r²SCAN on r²SCAN+rVV10 geometries predicts that a free-standing (011) film of 6 cation layers cut from monoclinic (P21/c) ZrO2 (bare) (remark: not checked against measurements) has a surface formation energy (mean of both faces) of 1.6 J/m², an energy with respect to the bulk monoclinic (P21/c) phase of 625.0 meV per cation and an abs(E_vac(top face) − E_vac(bottom face)) of 0.00 eV. HSE06 on r²SCAN+rVV10 geometries gives an unsupported 6-cation-layer Hf₀.₅Zr₀.₅O₂ (010) slab cleaved from the monoclinic P21/c phase (ordered in alternate Hf and Zr planes, both in-plane lattice constants strained by -3%, zero adsorbate coverage) (remark: not checked against measurements) a surface formation energy (mean of both faces, relative to the equally strained crystal) of 1.3 J/m², a total energy referenced to the zero-strain bulk monoclinic phase (space group P21/c) of 409.2 meV per cation, an energy of the bulk counterpart under the same strain above the strain-free bulk P21/c phase of 65.7 meV per cation and an abs(E_vac(top face) − E_vac(bottom face)) of 0.04 eV. one-shot HSE06 on r²SCAN+rVV10 orbitals and geometries predicts that a free-standing (010) film of 6 cation layers cut from monoclinic (P21/c) HfO2 (with 1 × (O added as a peroxide) on each face per 26 Å² cell) (remark: not checked against measurements) has a surface formation energy (mean of both faces, relative to the crystal and free O2 at 0 K) of 1.5 J/m², an energy with respect to the bulk monoclinic (P21/c) phase and isolated O₂ at 0 K of 415.2 meV per cation, a chemisorption energy per O from O₂ as a peroxo species on the bare film (negative when favoured) of 0.135 eV and an ionisation energy change ΔIE from the bare film (bulk band-edge reference, two-face average) of -0.10 eV.